DFT results

LAK predicts that PbGe2Si3C6 in P31m (remark: doubtful: it includes the strain energy of another functional's geometry) has an E_mix (ref. GeSiC2 and PbSiC2, both P3m1) of -7.360 meV/atom.